Computed values

Ba-doped antipolar orthorhombic Pbca ZrO2 with 3.12% Ba on the cation sites and 1.56% charge-compensating O vacancies on the O sites, epitaxial constraint: polar phase (111), biaxial strain 0%, orientation of lowest energy for this phase, 1 SQS, Zr31BaO63 by PBEsol (remark: not checked against measurements) => energy above the polar Pca2_1 film -10.8 meV per formula unit
alpha-quartz SiO2 (space group P3221), P on O's site, net spin 0 μB at charge +3 and 1 μB at charge +2 by DD-r2SCAN (remark: it has rearranged away from the named sites; one charge is never the lowest (negative U); a lower electronic state was found; an unsure charge correction; such values missed their lab check) => vertical photoluminescence energy for electron capture at charge +3 4.98 eV, vertical optical ionization energy, electron to the conduction band, initial charge state +2 10.04 eV, photon energy of vertical emission on hole capture at charge +2, if radiative 0.54 eV, vertical absorption energy for exciting a valence band electron to the defect at charge +3 5.60 eV
wurtzite AlN with Lu on 16.7% of the cation sites, (0001) film at -2% biaxial strain, one quasi-random Al40Lu8N48 cell, single domain by r²SCAN (remark: the same calculation in r2SCAN+rVV10 missed its lab check) => effective piezoelectric coefficient d33,f of a clamped film along the film normal 3.89 pm/V
β-silicon nitride (space group P6_3/m, no. 176), substitutional Ge on the Si site, neutral charge state by r²SCAN => Ge displacement from the ideal lattice site 0.03 Å
dissociation of aqueous [Ta(C6H4O2)(OH)3(H2O)] into H⁺ and [TaO(C6H4O2)(OH)2(H2O)]⁻, ligand, in any protonation state: catecholate by LC-ωPBE-D3(BJ)/SMD//B3LYP-D4 with no outer waters and a literature proton hydration energy (remark: the same calculation in ωB97M-V/SMD missed its lab check; the method's mean absolute error on like measurements is 4.1 log units) => pKa value at 25 °C 6.8
layered hexagonal GaN alloyed with La (8.33% of the cation sublattice), flat layers imposed, +1% biaxial strain relative to the wurtzite phase's (0001) plane, one Ga44La4N48 SQS cell by PBEsol (remark: not checked against measurements) => energy relative to the wz film 444.1 meV per formula unit
PtSbS (space group P2_13, no. 198), crystal structure from r2SCAN by HSE06 + Boltzmann transport with a constant mean free path (remark: not checked against measurements) => transverse orbital magnetoresistance Δρ/ρ at Bλ = 100 T nm (averaged over three axes) 1.7 %, transverse orbital magnetoresistance Δρ/ρ at Bλ = 1000 T nm (averaged over three axes) 67 %, orbital LMR at B × MFP = 100 T nm (mean of three axes) 0.48 %, orbital LMR at B × MFP = 1000 T nm (mean of three axes) 13 %
pristine Cu(111), tetrakis(dimethylamido)hafnium adsorbed on a full inhibitor layer of 1-hexyne (bound by BuCCH → C6H9* + ½ H2; 6.1 per nm²), lateral cell area: 1.48 nm² by r2SCAN+rVV10 (remark: not checked against measurements) => molecular E_ads, negative for exothermic adsorption -0.47 eV
reaction Al(C2H5)2(dmap)* → Al(C2H5)(dmap)* + C2H5* on Al-terminated θ-CuAl2(001), dmap: 1-dimethylamino-2-propoxide by optB88-vdW//rev-vdW-DF2 (remark: the same calculation in rev-vdW-DF2 missed its lab check; the barrier may be far too high, as the path may not begin at the reactant's lowest pose) => barrier height from the adsorbed reactant to the transition state 1.03 eV, apparent activation barrier, referenced to the gas-phase reactant -0.90 eV
loss of one H atom from adsorbed SiH3 to the Ru(0001) surface, leaving SiH2* and H* by RPBE//rev-vdW-DF2 (remark: not checked against measurements) => ΔE of reaction with adsorbates at infinite separation -0.11 eV
single H atom inserted into amorphous TaN, avg. over cells, w/o ZPE by r²SCAN (remark: not checked against measurements; for H in metallic glasses such barriers are mostly above the measured ones; a learned potential made the glass) => per-atom permeation barrier relative to gaseous H2 0.92 eV, Ea,diff 1.30 eV
the gas-phase dissociative electron attachment e⁻ + BMe(NH2) → BMe + NH2⁻ by B2GP-PLYP-D3(BJ)//ωB97X-D3(BJ) (remark: not checked against measurements) => reaction threshold energy from thermochemistry at 0 K 3.99 eV
amorphous Ga-Zn oxide (Ga:Zn = 5:1), Ga atom (neighbours O at 1.83, 1.85 and 1.92 Å; nearest metal Ga at 2.79 Å; 1.84 Å from the defect) with the most spin in its sphere at an O vacancy holding one H (charge 0; as H on metal; the missing O was bonded to 2 Ga and 1 Zn; nearest metals Ga at 1.6 Å, Ga at 1.8 Å, Zn at 2.2 Å, Ga at 2.9 Å and Ga at 3.1 Å) by HSE06 on r2SCAN geometries (remark: not checked against measurements; a learned potential made the glass; it may ionize in a larger cell; this method's Ga and In couplings were 30 to 70% too small in two measured radicals; the isotropic part lacks core polarization; this form is never the stable one in HSE06) => A_iso(⁶⁹Ga) 3119 MHz, ⁶⁹Ga principal HFCC (smallest in magnitude) 3044 MHz, principal ⁶⁹Ga hyperfine coupling constant of intermediate magnitude 3047 MHz, largest-magnitude principal value of the ⁶⁹Ga hyperfine tensor 3265 MHz
F adsorbed on free-standing monolayer 1T-HfSe2 by dielectric-dependent range-separated hybrid r2SCAN (remark: a shallow level, mostly set by the cell's size; depends on the cell's size; such values missed their lab check) => (0/1-) acceptor level above the valence band 0.55 eV, (0/1-) acceptor level below the conduction band 1.51 eV, CTL (0/-1) w.r.t. vacuum -5.95 eV
an isolated pair of neutral C and Ca atoms, lowest electronic state found, relative to the separate atoms by scalar-relativistic r2SCAN (remark: not checked against measurements) => interatomic potential at 0.35 Å 811.7 eV, interatomic potential at 0.4 Å 585.3 eV, interatomic potential at 0.45 Å 437.1 eV, interatomic potential at 0.5 Å 334.8 eV, interatomic potential at 0.6 Å 199.9 eV, interatomic potential at 0.7 Å 116.0 eV
wet-etch step in which HF in water breaks the Si-C bond of the SiC or SiCO model cluster SiF3-CH(SiH3)2, with 3 extra explicit water molecules and 1 M etchant, via an associative route by PBE0-D3(BJ)/SMD//B3LYP-D4 (remark: this method missed its lab check; the change with temperature is unreliable) => log₁₀(k_TST/s⁻¹) per bond (80 °C, [etchant] = 1 M) -10.6
Sc2BC2 (space group I4/mmm, no. 139), crystal structure from r2SCAN by PBEsol => ρλ along the a axis at constant λ 19.8 ×10⁻¹⁶ Ω m², ρ₀λ product along c (constant mean free path approximation) 10.2 ×10⁻¹⁶ Ω m², resistivity times electron mean free path (same λ for all states, from the directional mean of the conductivity) 15.1 ×10⁻¹⁶ Ω m²
gold (Au) (space group Fm-3m, no. 225), Al_Au at the (111) intrinsic stacking fault, relative to the bulk site by PBEsol on rescaled r2SCAN geometries (VASP) (remark: not checked against measurements) => relative energy of the site with local hexagonal stacking at a distance of 1.2 Å from the middle of the fault -0.055 eV, site energy ΔE in a cubic (ABC) stacking environment, 3.6 Å from the central plane of the planar defect -0.032 eV
Ag2ScAl (space group Fm-3m, no. 225), crystal structure from r2SCAN by r2SCAN + Boltzmann transport with a constant relaxation time (remark: this method missed its lab check on Hall coefficients for a constant mean free path) => low-field Hall coefficient R0 at T = 295 K 0.259 ×10⁻¹⁰ m³/C
Al2Lu (space group Fd-3m, no. 227), disorder due to antisite defects, long-range order parameter S = 0.01, with 1 fully ordered and 0 fully disordered, static lattice, directionally averaged by LDA + Kubo-Greenwood on PBEsol geometries (remark: not checked against measurements; the lattice partly rebuilt itself on relaxing; a cell changed shape, which a film might not allow) => ρ_res 123 uOhm cm
wurtzite AlN with 33.3% Lu on the cation sublattice, (0001) film, εxx = εyy = +3%, single SQS cell (Al32Lu16N48) by LDA (remark: not checked against measurements) => low-frequency dielectric constant for E ⊥ c, clamped cell 10.18, static dielectric constant along c at fixed strain 15.10
antipolar Pbca Hf0.5Zr0.5O2 with a cation-site Sn fraction of 6.25% and an uncompensated O-site vacancy fraction of 3.12%, fully relaxed, single Hf15Zr15Sn2O62 SQS by r²SCAN (remark: not checked against measurements) => shortest pseudocubic lattice parameter 5.008 Å, intermediate pseudo-cubic cell parameter 5.106 Å, maximum pseudocubic lattice parameter 5.259 Å
zinc-blende gallium antimonide (space group F-43m, no. 216), interstitial Al atom by DD-RSH-CAM + a hydrogenic model with r2SCAN's band mass (remark: an unsure finite-size correction; a lower state may be missing; spin-orbit coupling matters here, and is left out; this method missed its lab check) => (1+/0) donor level above the valence band 1.01 eV, (1+/0) donor level below the conduction band 0.00 eV
diamond cubic silicon (space group Fd-3m, no. 227), interstitial Cu (Cu_{i}) diffusion, path: the lowest for long-range travel, charge +1 by PBEsol => migration barrier Em 0.13 eV